With rev-vdW-DF2//r2SCAN+rVV10, we obtain for the reaction C5H13O2Si* → C3H7* + C2H6O2Si* at a full inhibitor layer of trimethoxy(propyl)silane (bound by Si(nPr)(OMe)3 → SiC5H13O2* + CH3O*; 1.3 per nm²) on bare C54-TiSi2(001) (1.57 nm² cell) (remark: r2SCAN+rVV10 missed its lab check on layers' densities and losses; other bonds change too; the products may lie far above their lowest places; the slab has a lower form) a reaction energy (to the adsorbed products) of 0.97 eV. Calculations on RuO4 adsorbed on a full inhibitor layer of butylphosphonic acid (bound by BuPO3H2 + OH* → PC4H10O3* + H2O; 3.4 per nm²) on non-crystalline SiO2 with 4.1 surface OH groups per square nanometer (in-plane cell area 1.45 nm²) with HSE06-D3(BJ)//r2SCAN+rVV10 (remark: not checked against measurements; one patch of a glass that a learned potential made; the slab has a lower form) yield a molecular adsorption energy (negative if bound) of -0.70 eV.